r2SCAN meta-GGA predicts that Tb5Ge3B (No. 193) has an interband part of Im ε(ω) at a photon energy of 0.5 eV of 33, an interband part of Im ε(ω) at a photon energy of 0.75 eV of 25, an interband part of Im ε(ω) at a photon energy of 1 eV of 25, an interband part of Im ε(ω) at a photon energy of 1.25 eV of 23, an interband part of Im ε(ω) at a photon energy of 1.5 eV of 19 and an interband part of Im ε(ω) at a photon energy of 2 eV of 15.